First-principles data

an N dangling-bond site backed by two Si with H added, close to the Si₃N₄/polar-Al₀.₂₅Ga₀.₇₅N interfaces (depth 1.8 Å in a-Si₃N₄ from interface 2 with the N face (0001̄) of Al₀.₂₅Ga₀.₇₅N) was studied in HISS (remark: one site in one model; a lower structure may be missing; not checked against measurements), where its energy required to remove the H atom to a free neutral atom at fixed defect charge 0 equals 4.78 eV, its E_bind(H) (relative to the isolated atom, εF at the VBM of Al₀.₂₅Ga₀.₇₅N, positive if exothermic) equals 4.78 eV, its BE w.r.t. free H atom (positive = bound, midgap EF in Al₀.₂₅Ga₀.₇₅N) equals 4.57 eV and its energy released on binding a free H atom with the Fermi level at the bottom of the Al₀.₂₅Ga₀.₇₅N conduction band equals 2.27 eV.